## α-aluminum(III) oxide [R-3c], point defect Fe_Al, charge -2, spin 3/2, about C3 symmetry, nucleus: Al with 6 O at 1.77 to 2.03 Å, 3.1 Å from the atom with the most spin, mean of 3 alike
hybrid DFT (HSE06) results
²⁷Al C_Q: -6.36 MHz
η_EFG: 0.47
net unpaired spin inside the atomic Voronoi polyhedron: 0.000 electrons

## wurtzite aluminium nitride [P63mc], point defect O_N, charge 0, spin 1/2, about Cs symmetry, nucleus: Al with 4 N at 1.87 to 1.91 Å, 3.11 Å from the atom with the most spin, mean of 2 alike
PBEsol on HSE06 geometries results
remark: this charge is never the stable one
²⁷Al C_Q: 1.83 MHz
net unpaired spin inside the atomic Voronoi polyhedron: 0.011 electrons

## InGaZnO4 [P2/m], Al on Ga's site next to a vacancy of Ga, Ga and Zn ordered in rows, charge -2, spin 1/2, about Cs symmetry, nucleus: Al with 5 O at 1.81 to 1.91 Å, part of the defect, 1.83 Å from the atom with the most spin
r2SCAN on HSE06 geometries results
remark: the sign means little, as η is near 1
²⁷Al C_Q: 5.40 MHz